crystal, space group, system, functional, remark, electron affinity [eV]
HfNAt, -, "P substituting for N in a sheet, 1 in 8", SOGGA, doubtful, 4.02
WMoSSe3, P21/m, "sheet, 4 layers", optB86b-vdW, -, 3.97
BaAuSbSe3, P21/m, "(010) surface, 6.1 Å film", rev-vdW-DF2, -, 3.76
Mg2Al2Se5, P-3m1, "sheet, 1 layer", rVV10, -, 3.62